{"formula": "InBi₄Se₇", "sg": "P-3m1", "xc": "r2SCAN+rVV10", "formation energy [eV per atom]": -0.44}
{"formula": "Pd4AuNiSn4", "sg": "Pm", "xc": "MACE-MPA-0 (machine-learned potential)", "formation energy [eV per atom]": -0.37}
{"formula": "Cu₂SiSe₃", "sg": "Cc", "xc": "PET-OMat-S+D3(BJ) (machine-learned potential)", "formation energy [eV per atom]": -0.23}
{"formula": "C₂N₂Se₃", "sg": "Pnma", "xc": "SevenNet-l3i5+D3(BJ) (machine-learned potential)", "formation energy [eV per atom]": 0.44}
{"formula": "Mo4Ru3Al", "sg": "Pmmm", "xc": "rMS-RPBEl", "remark": "doubtful: it includes the strain energy of another functional's geometry", "formation energy [eV per atom]": 0.19}
{"formula": "Mg4Co", "sg": "Ibam", "xc": "DFT-HSE06", "remark": "doubtful: it includes the strain energy of another functional's geometry", "formation energy [eV per atom]": 0.06}
{"formula": "Rb2Ag6SnGe", "sg": "R3m", "xc": "DFT-PBEsol", "formation energy [eV per atom]": 0.04}
{"formula": "SrCaPb₄O₁₀", "sg": "P1", "xc": "MACE-MPA-0 (machine-learned potential)", "formation energy [eV per atom]": -1.54}